one Na atom on a free-standing trigonal-prismatic (1H) WSe2 monolayer missing one Se atom from its upper face (adsorbed from above) was studied in r²SCAN+rVV10, where its QTAIM charge of Na equals 0.87 e, its m_Hirshfeld(Na) equals 0.01 μB, its net magnetic moment (spin) equals 1 μB and its shortest Na-W distance equals 3.29 Å.